Crystal & Symmetry & Case & Method & Remark & Result \\
\hline
MoSeS & P$\bar{3}$m1 & +1.6% biaxial strain parallel to (0001), zero out-of-plane strain & r2SCAN+D3(BJ) & - & mean distance to the nearest neighbour 2.477 Å; shortest distance from S to its first shell of neighbours 2.430 Å; longest distance from S to its first shell of neighbours 2.430 Å \\
MgHgSeTe & P3m1 & - & GGA-PBEsol & - & bulk modulus 43 GPa \\
ScInCS & P3m1 & - & r2SCAN+rVV10 & - & mean electron effective mass 1.27 m_e \\
Pt$_{3}$PdSi$_{4}$ & Pm & - & PET-OMat-S (machine-learned potential) & without LO-TO splitting & highest zone-center phonon frequency 401 cm-1 \\